DFT results

| Compound | Symmetry | Theory | Remark | Energy of mixing from KTl2Br3 and KIn2Br3 in the Immm structure [meV/atom] |
|---|---|---|---|---|
| K2TlIn3Br6 | C2, monoclinic | HSE06 hybrid DFT | doubtful: it includes the strain energy of another functional's geometry | 0.037 |